Calculated properties

We ran r2SCAN on Nb3AsS6 (P6_322, hexagonal) and found that its formation energy is -1.0 eV/atom.